Simulation summary

hydroxylated monoclinic HfO2(-111), with 2.3 terminal OH, 2.3 bridging OH and 2.3 H2O per nm², one impact of a neutral 25 eV Ar atom, incident along the normal, aimed at a point 0.1 Å from the highest Hf atom, on a line that passes 1.78 Å from O 1.0 Å below the top and 0.10 Å from Hf 2.1 Å below the top, slab at 0 K, at the moment of the greatest force on the projectile by r²SCAN molecular dynamics (remark: one trajectory, not a mean) -> force on the bombarding species 71.9 eV/Å, distance from the impinging particle to its closest hafnium neighbor 1.58 Å, depth of the projectile relative to the highest host atom (positive below, negative above) 0.57 Å
reconstructed clean β-Si3N4(0001), one impact of a neutral 15 eV Ar atom, incident along the normal, aimed at a point 0.1 Å from the highest atom, which is N, on a line that passes 0.10 Å from N at the top and 1.47 Å from Si 0.6 Å below the top, slab at 0 K, at the moment of the greatest force on the projectile by r²SCAN molecular dynamics (remark: one trajectory, not a mean) -> force on the bombarding species 15.3 eV/Å, distance from the impinging particle to its closest nitrogen neighbor 1.82 Å, depth of the projectile relative to the highest host atom (positive below, negative above) -1.46 Å, kinetic energy carried by the projectile 6.12 eV
bare a-InGaZnO4 surface, one impact of a neutral 25 eV Cl atom, incident along the normal, on a line that passes 0.86 Å from O 2.0 Å below the top and 1.02 Å from Zn 2.0 Å below the top, slab at 0 K, at the moment of the greatest force on the projectile by r²SCAN molecular dynamics (remark: one trajectory, not a mean; a learned potential made the glass) -> force on the bombarding species 44.2 eV/Å, distance from the impinging particle to its closest oxygen neighbor 1.45 Å, depth of the projectile relative to the highest host atom (positive below, negative above) 1.06 Å, kinetic energy carried by the projectile 9.27 eV
(100) surface of silicon, initially bare with p(2×2) buckled dimers, after addition of 13.5 fluorine atoms per square nanometer, one impact of a neutral 25 eV Xe atom, incident along the normal, on a line that passes 0.72 Å from F 1.0 Å above the top and 1.81 Å from Si 0.2 Å below the top, slab at 0 K, at the moment of the greatest force on the projectile by r²SCAN molecular dynamics (remark: one trajectory, not a mean) -> force on the bombarding species 13.7 eV/Å, distance from the impinging particle to its closest fluorine neighbor 1.94 Å, depth of the projectile relative to the highest host atom (positive below, negative above) -2.33 Å